- D019 Co3Mo, (0001) facet, top layer Co3Mo, then Co3Mo: r2SCAN meta-GGA surface energy 2.66 J/m2
- ZnYGe (P6_3/mmc, hexagonal), (10-10) facet, top layer a half layer of Y, then ZnGe: r2SCAN meta-GGA surface energy 1.57 J/m2